According to DFT-r2SCAN, Rb2PtAuO4 (space group Amm2, #38) has a net spin moment of 0.0 μB/atom.
According to r2SCAN+rVV10, Rb4Ce3PuS8 (space group R-3m, #166) has a net spin moment of 0.5 μB/atom.
At the DFT-r2SCAN level, Na2(O2)Cl (space group C2/m, #12) shows a net spin moment of 0.2 μB/atom.
According to DFT-r2SCAN, Sc4Mg3Au (space group P4/mmm, #123) has a net spin moment of 0.0 μB/atom.
According to DFT-r2SCAN, Ni2Pd3Pt3 (space group Immm, #71) has a net spin moment of 0.5 μB/atom.
According to r2SCAN+U, PbNp(PO4)2 (space group R-3, #148) has a net spin moment of 0.2 μB/atom.
At the r2SCAN+U level, Li4CoCr3O8 (space group P2/m, #10) shows a net spin moment of 0.0 μB/atom.
At the DFT-r2SCAN level, FePd5 (space group R32, #155) shows a net spin moment of 0.8 μB/atom.
According to r2SCAN+U, SrIn2NpF8 (space group Pmmm, #47) has a net spin moment of 0.2 μB/atom.
According to DFT-r2SCAN, Y3CuN (space group Cmcm, #63) has a net spin moment of 0.2 μB/atom.
According to r2SCAN+U, monoclinic Sr2MnMoO6 has a net spin moment of 0.0 μB/atom.
At the DFT-r2SCAN level, Li3U2ZrS6 (space group C2/m, #12) shows a net spin moment of 0.0 μB/atom.
According to DFT-r2SCAN, Ni2Ir (space group Immm, #71) has a net spin moment of 0.8 μB/atom.
At the DFT-r2SCAN level, K2PaF6 (space group P-62m) shows a net spin moment of 0.0 μB/atom.
According to r2SCAN+U, Na2UCl6 (space group P42/mnm) has a net spin moment of 0.2 μB/atom.
According to DFT-r2SCAN, Sc4FeGe8 (space group Pmm2) has a net spin moment of 0.0 μB/atom.